Computed values

zinc-blende aluminum arsenide in F-43m, substitutional nitrogen impurity at the arsenic site, charge state q = 0
functional: r2SCAN
N displacement from the ideal lattice site: 0.00 Å

α-aluminum oxide, substitutional nitrogen impurity at the oxygen site, q = +5, off-site relaxation to a geometry resembling N_i + neighboring vacancy
functional: r2SCAN
N displacement from the ideal lattice site: 1.49 Å